Q: What does DFT (r2SCAN) give for rhombohedral Ca-Pd-Sn compound CaPd2Sn (space group R-3m)?
A: The spectral width of the hyperbolic regime is 0.17 eV and the interband ε2 averaged over 800–2500 nm is 6.0.

Q: What does DFT (r2SCAN) give for rhombohedral Ca4ScNb3N8 (calcium scandium niobium nitride) (space group R-3m)?
A: The spectral width of the hyperbolic regime is 0.00 eV and the interband ε2 averaged over 800–2500 nm is 3.1.

Task: estimate the DFT (r2SCAN) result for tetragonal Nb-Mo-Mn compound Nb4MoMn (space group P4/mmm).
Answer: spectral width of the hyperbolic regime 0.00 eV and interband ε2 averaged over 800–2500 nm 43

Q: What does DFT (r2SCAN) give for Sc4CoPt3 (space group I4/mmm)?
A: The spectral width of the hyperbolic regime is 0.00 eV and the interband ε2 averaged over 800–2500 nm is 29.